PET-MAD-S 1.6+D3(BJ) (machine-learned potential) gives Pb4AsI5 (space group #12) a formation energy of -0.78 eV per atom.